{"compound": "MgHfN2", "space_group": "R-3m, no. 166", "system": "at 300 K", "method": "DFT (r2SCAN)", "phonon thermal conductivity in the a direction inside one 100 nm grain [W m-1 K-1]": 14, "κL ∥ b (within one 100 nm grain) [W m-1 K-1]": 14, "κL along c in a single 100 nm grain [W m-1 K-1]": 5.2}
{"compound": "Gd5Lu3O12", "space_group": "I212121, no. 24", "system": "at 600 K", "method": "DFT (r2SCAN)", "phonon thermal conductivity in the a direction inside one 100 nm grain [W m-1 K-1]": 3.3, "κL ∥ b (within one 100 nm grain) [W m-1 K-1]": 3.4, "κL along c in a single 100 nm grain [W m-1 K-1]": 3.2}
{"compound": "MgFeIrO6", "space_group": "P-31c", "system": "at 600 K", "method": "r2SCAN+U", "remark": "metallic, and in good metals electrons carry most of the heat; the lattice part leaves out scattering by electrons, so may be too high", "phonon thermal conductivity in the a direction inside one 100 nm grain [W m-1 K-1]": 2.4, "κL ∥ b (within one 100 nm grain) [W m-1 K-1]": 2.4, "κL along c in a single 100 nm grain [W m-1 K-1]": 2.2}
{"compound": "ramsdellite MnO2", "space_group": "Pnma", "system": "at 300 K", "method": "r2SCAN+U", "phonon thermal conductivity in the a direction inside one 100 nm grain [W m-1 K-1]": 20, "κL ∥ b (within one 100 nm grain) [W m-1 K-1]": 60, "κL along c in a single 100 nm grain [W m-1 K-1]": 16}
{"compound": "Ba2Ta2TeO10", "space_group": "Pbca, no. 61", "system": "at 600 K", "method": "DFT (r2SCAN)", "phonon thermal conductivity in the a direction inside one 100 nm grain [W m-1 K-1]": 1.6, "κL ∥ b (within one 100 nm grain) [W m-1 K-1]": 0.87, "κL along c in a single 100 nm grain [W m-1 K-1]": 1.3}
{"compound": "Ba3MgSi2O8", "space_group": "P-3, no. 147", "system": "at 300 K", "method": "DFT (r2SCAN)", "phonon thermal conductivity in the a direction inside one 100 nm grain [W m-1 K-1]": 0.97, "κL ∥ b (within one 100 nm grain) [W m-1 K-1]": 0.97, "κL along c in a single 100 nm grain [W m-1 K-1]": 1.1}
{"compound": "perovskite lanthanum rhodium oxide", "system": "at 300 K", "method": "DFT (r2SCAN)", "phonon thermal conductivity in the a direction inside one 100 nm grain [W m-1 K-1]": 4.5, "κL ∥ b (within one 100 nm grain) [W m-1 K-1]": 4.1, "κL along c in a single 100 nm grain [W m-1 K-1]": 4.3}
{"compound": "ordered AgAlTe0.5S1.5", "space_group": "C2, no. 5", "system": "at 300 K", "method": "DFT (r2SCAN)", "phonon thermal conductivity in the a direction inside one 100 nm grain [W m-1 K-1]": 0.69, "κL ∥ b (within one 100 nm grain) [W m-1 K-1]": 0.59, "κL along c in a single 100 nm grain [W m-1 K-1]": 0.64}
{"compound": "BaSm2O4", "space_group": "Pnma, no. 62", "system": "at 600 K", "method": "DFT (r2SCAN)", "phonon thermal conductivity in the a direction inside one 100 nm grain [W m-1 K-1]": 1.4, "κL ∥ b (within one 100 nm grain) [W m-1 K-1]": 2.8, "κL along c in a single 100 nm grain [W m-1 K-1]": 1.3}
{"compound": "SrZr4N6", "space_group": "Cmcm", "system": "at 600 K", "method": "DFT (r2SCAN)", "phonon thermal conductivity in the a direction inside one 100 nm grain [W m-1 K-1]": 7.0, "κL ∥ b (within one 100 nm grain) [W m-1 K-1]": 3.7, "κL along c in a single 100 nm grain [W m-1 K-1]": 2.5}
{"compound": "potassium triniobate", "space_group": "Cmcm, no. 63", "system": "at 300 K", "method": "DFT (r2SCAN)", "phonon thermal conductivity in the a direction inside one 100 nm grain [W m-1 K-1]": 4.7, "κL ∥ b (within one 100 nm grain) [W m-1 K-1]": 0.73, "κL along c in a single 100 nm grain [W m-1 K-1]": 1.8}
{"compound": "BaBiAsO6", "space_group": "P312, no. 149", "system": "at 300 K", "method": "DFT (r2SCAN)", "phonon thermal conductivity in the a direction inside one 100 nm grain [W m-1 K-1]": 4.0, "κL ∥ b (within one 100 nm grain) [W m-1 K-1]": 4.0, "κL along c in a single 100 nm grain [W m-1 K-1]": 2.3}
{"compound": "Li2NiW2O8", "space_group": "P-1, no. 2", "system": "at 600 K", "method": "r2SCAN+U", "phonon thermal conductivity in the a direction inside one 100 nm grain [W m-1 K-1]": 2.6, "κL ∥ b (within one 100 nm grain) [W m-1 K-1]": 2.4, "κL along c in a single 100 nm grain [W m-1 K-1]": 2.4}
{"compound": "copper oxoselenite-II", "system": "at 300 K", "method": "DFT (r2SCAN)", "phonon thermal conductivity in the a direction inside one 100 nm grain [W m-1 K-1]": 2.7, "κL ∥ b (within one 100 nm grain) [W m-1 K-1]": 3.1, "κL along c in a single 100 nm grain [W m-1 K-1]": 2.2}
{"compound": "AgCoPO4", "space_group": "P-1, no. 2", "system": "at 300 K", "method": "r2SCAN+U", "phonon thermal conductivity in the a direction inside one 100 nm grain [W m-1 K-1]": 1.0, "κL ∥ b (within one 100 nm grain) [W m-1 K-1]": 1.2, "κL along c in a single 100 nm grain [W m-1 K-1]": 1.1}
{"compound": "Bi2MnSnO6", "space_group": "R3", "system": "at 300 K", "method": "r2SCAN+U", "phonon thermal conductivity in the a direction inside one 100 nm grain [W m-1 K-1]": 2.2, "κL ∥ b (within one 100 nm grain) [W m-1 K-1]": 2.2, "κL along c in a single 100 nm grain [W m-1 K-1]": 2.0}
{"compound": "rorisite (calcium chloride fluoride)", "system": "at 300 K", "method": "DFT (r2SCAN)", "phonon thermal conductivity in the a direction inside one 100 nm grain [W m-1 K-1]": 4.0, "κL ∥ b (within one 100 nm grain) [W m-1 K-1]": 4.0, "κL along c in a single 100 nm grain [W m-1 K-1]": 1.8}
{"compound": "Sr2ZnAs2", "space_group": "Ibam, no. 72", "system": "at 600 K", "method": "r2SCAN+rVV10", "phonon thermal conductivity in the a direction inside one 100 nm grain [W m-1 K-1]": 0.96, "κL ∥ b (within one 100 nm grain) [W m-1 K-1]": 0.85, "κL along c in a single 100 nm grain [W m-1 K-1]": 1.1}
{"compound": "BaCo(PO4)2", "space_group": "R-3, no. 148", "system": "at 600 K", "method": "r2SCAN+U", "phonon thermal conductivity in the a direction inside one 100 nm grain [W m-1 K-1]": 3.2, "κL ∥ b (within one 100 nm grain) [W m-1 K-1]": 3.2, "κL along c in a single 100 nm grain [W m-1 K-1]": 1.3}
{"compound": "sodium strontium orthoborate", "space_group": "P21/c, no. 14", "system": "at 300 K", "method": "DFT (r2SCAN)", "phonon thermal conductivity in the a direction inside one 100 nm grain [W m-1 K-1]": 1.8, "κL ∥ b (within one 100 nm grain) [W m-1 K-1]": 1.5, "κL along c in a single 100 nm grain [W m-1 K-1]": 1.6}
{"compound": "BaGa2Se2S2", "space_group": "Cccm", "system": "at 600 K", "method": "r2SCAN+rVV10", "phonon thermal conductivity in the a direction inside one 100 nm grain [W m-1 K-1]": 2.2, "κL ∥ b (within one 100 nm grain) [W m-1 K-1]": 0.93, "κL along c in a single 100 nm grain [W m-1 K-1]": 0.77}
{"compound": "Ba2FeInO5", "space_group": "Imma", "system": "at 300 K", "method": "r2SCAN+U", "phonon thermal conductivity in the a direction inside one 100 nm grain [W m-1 K-1]": 2.8, "κL ∥ b (within one 100 nm grain) [W m-1 K-1]": 1.4, "κL along c in a single 100 nm grain [W m-1 K-1]": 1.9}
{"compound": "Hg2P3Cl", "space_group": "C2/c, no. 15", "system": "at 300 K", "method": "DFT (r2SCAN)", "phonon thermal conductivity in the a direction inside one 100 nm grain [W m-1 K-1]": 1.4, "κL ∥ b (within one 100 nm grain) [W m-1 K-1]": 1.2, "κL along c in a single 100 nm grain [W m-1 K-1]": 1.2}
{"compound": "La3MoO6", "space_group": "R-3, no. 148", "system": "at 300 K", "method": "r2SCAN+U", "phonon thermal conductivity in the a direction inside one 100 nm grain [W m-1 K-1]": 4.2, "κL ∥ b (within one 100 nm grain) [W m-1 K-1]": 4.2, "κL along c in a single 100 nm grain [W m-1 K-1]": 2.9}